Computed values

[r²SCAN] Sr₂MgSi₂O₇ [P2₁/c, #14]: electron effective mass m_n* (density of states) = 0.45 m_e, effective density of states in the conduction band at 300 K = 7.6e+18 cm⁻³, energy separation between the two lowest conduction bands = 1.67 eV, hole mass = 5.9 m_e, hole density-of-states effective mass = 4.6 m_e, valence band effective density of states N_v at 300 K = 2.5e+20 cm⁻³
[r²SCAN with spin–orbit coupling] YAuOTe [P4/nmm, #129]: valence-band spin-splitting energy = 0.00 meV, spin-splitting parameter α of the valence band = 0.00 eV Å, conduction-electron spin splitting = 0.00 meV, SOC-induced spin-splitting parameter α (conduction band) = 0.00 eV Å
[r²SCAN] BaLa₃Al₂ [Pmc2₁, #26]: mean Bader atomic volume of barium = 29.8 Å³, mean Bader atomic volume of lanthanum = 29.3 Å³, mean Bader atomic volume of aluminum = 38.7 Å³
[r²SCAN] Cu3Au3Al2 [Pmmm]: spectral width of the indefinite-permittivity range = 0.00 eV, average interband ε₂ between 800 and 2500 nm = 15
[r²SCAN+rVV10] Ba₂ScPd₃Sb₄ [P4̄m2, #115], Mössbauer signal from 121Sb nuclei: mean IS (vs. InSb) = 0.54 mm/s
[r²SCAN+rVV10] C9H15NOS [P-1]: number of electrons in occupied 2p states per N atom = 3.2, centre of gravity of the occupied N 2p states with respect to the top of the valence band = -3.83 eV, number of electrons in occupied 3p states per S atom = 3.8, centre of gravity of the occupied S 3p states with respect to the top of the valence band = -3.23 eV
[r²SCAN+rVV10] Cs6ReP4 [P63mc]: mean Bader atomic volume of cesium = 42.3 Å³, mean Bader atomic volume of rhenium = 19.5 Å³, mean Bader atomic volume of phosphorus = 37.4 Å³
[r²SCAN+rVV10] Nd₃MnBi₅ [P6₃/mcm, #193]: net magnetic moment excluding 4f moments = 3.87 μB per formula unit, μ₀M (excl. 4f moments) = 0.17 T, Fermi-level spin polarization in percent (4f moments excluded) = 30